DFT results

[r2SCAN] SmNiP in P63/mmc: ħω_p (intraband, unscreened) = 3.31 eV, minimum Drude plasma frequency over polarization directions = 2.44 eV, lowest plasmon frequency = 16.51 eV, solar energy absorption of an opaque layer = 54 %, visible transmittance T_vis at a film thickness of 10 nm = 45 %, hyperbolic bandwidth = 0.05 eV
[HSE06] ErCrO4(OH) in P21/c, no. 14 (remark: 4f levels left out): calculated Eg (direct) = 3.86 eV
[r2SCAN] intermetallic V4WFe in P4/mmm, no. 123: antiferromagnetic ordering temperature = 863 K, magnetic ordering temperature in the mean-field approximation = 1420 K, Curie–Weiss θ = -2150 K, energy width of the spin-wave spectrum = 635 meV, maximum spin wave speed c_max = 130 km/s, slowest spin-wave velocity vsw = 93 km/s
[r2SCAN] SrAgF4 in I41/a: me* in the ab plane = 5.8 m₀, c-axis electron effective mass = 41 m₀